First-principles data

At the DFT-LDA level, As substituting for P in BaV2P2 [I4/mmm] (1 in 10) shows a near-Fermi-level density of states (DOS, window half-width ≈ 0.4 eV) of 0.716 states/eV per atom.
At the DFT (r2SCAN) level, B2 Ga2 Mo3 [Immm] shows a near-Fermi-level density of states (DOS, window half-width ≈ 0.4 eV) of 0.640 states/eV per atom.
At the r2SCAN+SOC level, substitutional Zn on the Al site in Al1 Ge7 Hf4 [C2] (site fraction 1/4) shows a near-Fermi-level density of states (DOS, window half-width ≈ 0.4 eV) of 0.215 states/eV per atom.
At the r2SCAN+SOC level, V substituting for Ta in TaNb3W3Mo [R3m] (1 in 4) shows a near-Fermi-level density of states (DOS, window half-width ≈ 0.4 eV) of 0.738 states/eV per atom.
In experiments on Al1 Mn1 (τ, P4/mmm), the ordered moment is 1.94 μB (for Mn). At the DFT (PBEsol) level, Al1 Mn1 [Pm3̄m] shows a near-Fermi-level density of states (DOS, window half-width ≈ 0.4 eV) of 0.981 states/eV per atom, a spin polarization near the Fermi level of -76.35 % and a largest single-site spin moment (m_max) of 1.838 μ_B.
At the hybrid DFT (HSE06) level, a neutral Ti-on-Pd antisite in Ti2PdN [R-3m] (28-atom cell) (remark: doubtful: the average over energy may be far from the value at the Fermi level itself, and can even change the other way) shows a near-Fermi-level density of states (DOS, window half-width ≈ 0.4 eV) of 0.466 states/eV per atom.
At the DFT (r2SCAN) level, substitutional Mo on the Hf site in Hf3 N8 Sc4 Ta1 [R3̄m] (site fraction 1/6) shows a near-Fermi-level density of states (DOS, window half-width ≈ 0.4 eV) of 0.259 states/eV per atom.
At the DFT (PBEsol) level, Hg substituting for In (12-fold site) in LaMnIn5 [P4/mmm] (1 in 20) shows a near-Fermi-level density of states (DOS, window half-width ≈ 0.4 eV) of 0.607 states/eV per atom, a spin polarization near the Fermi level of -31.09 %, a total spin magnetic moment of the cell of 10.85 μ_B and a largest single-site spin moment (m_max) of 3.082 μ_B.